First-principles data

Calculations on orthorhombic Sc6Ru3Rh2 intermetallic in No. 71 with r²SCAN yield a volume of 17.7 Å³ per atom.
With r²SCAN, we obtain for hexagonal FeZn2Al6 intermetallic in No. 189 (+1% (0001) biaxial strain) a volume of 14.7 Å³ per atom.
Calculations on TiNi3Ge2 in P63/mmc with PBEsol yield a volume of 12.4 Å³ per atom.
With PET-OMat-S (machine-learned potential), we obtain for monoclinic titanium palladium nickel silicide Ti5Pd2NiSi8 in No. 6 a volume of 14.6 Å³ per atom.